Calculated properties

bare cubic TaN(100), distorted, surface Ta atom (bonded to 5 N, and to Br of the adsorbate; 0.5 Å below the adsorbate-free surface's top heavy atom) beside reacted HBr (split into Br (on Ta) and H (on Ta)), coverage 0.65 per nm² / r²SCAN+rVV10 (remark: the thin slab distorts; the surface is metastable, as it has a lower form; other products may be lower) / d_min(Ta–N): 2.16 angstrom / distance from Ta to its farthest bonded N neighbor: 2.34 angstrom / interatomic distance of the Ta-Br bond (substrate to adsorbate): 2.56 angstrom
β-Si3N4(0001) (6.0 NH2/nm², 6.0 NH/nm²), Ta atom (in Cl4H5HfN3Ta; bonded to 2 N and 4 Cl) of the adsorbed product of the step Hf-N-H* + TaCl5 → Hf-N-TaCl4* + HCl (earlier: HfCl4 binds at N-H and loses Cl as HCl, then NH3 replaces the grafted group's Cl with NH2, releasing HCl (three times)), adsorbate coverage of 0.67 per nm² / r²SCAN+rVV10 (remark: the product may have lower forms) / d_min(Ta–N): 1.90 angstrom / distance from Ta to its farthest bonded N neighbor: 2.24 angstrom / d_min(Ta–Cl): 2.34 angstrom / distance from Ta to its farthest bonded Cl neighbor: 2.42 angstrom / Δz above the uppermost heavy atom of the adsorbate-free surface: 3.1 angstrom
amorphous InGaZnO4 with 6.9 OH per nm², Ta atom (in C10H31N5Ta; bonded to 5 N, and to O of the surface) of reacted Ta(NMe2)5 (turned into C10H31N5Ta (with H from the slab, on Ga and O)), coverage 0.86 per nm² / r²SCAN+rVV10 (remark: one small patch, and a learned potential made the glass; the surface is metastable, as it has a lower form; other products may be lower) / d_min(Ta–N): 2.00 angstrom / distance from Ta to its farthest bonded N neighbor: 2.42 angstrom / adsorbate–surface Ta–O bond length: 1.98 angstrom / Δz above the uppermost heavy atom of the adsorbate-free surface: 1.7 angstrom